1. •N≡Ga3 dangling bond with an added F, near the interface of SiO2 on polar-face Al0.25Ga0.75N, 1.1 Å into the Al0.25Ga0.75N from interface 2, the N face, (000-1), of Al0.25Ga0.75N against SiO2: HSE06 hybrid DFT (remark: one site in one model; the passivant also bonds to other atoms; this method missed its lab check) Fermi-contact term A_iso for N-14, atom of highest spin density, q = +1 43.6 MHz
2. N_O defect near the interface between amorphous SiO2 and the amorphous InGaZnO4 beneath it, 2.5 Å into the amorphous InGaZnO4 from interface 1, at a site bonded to 1 Ga + 1 In + 1 Zn: HSE06 hybrid DFT (remark: one site in one model; this method missed its lab check) Fermi-contact term A_iso for N-14, atom of highest spin density, q = +2 33.8 MHz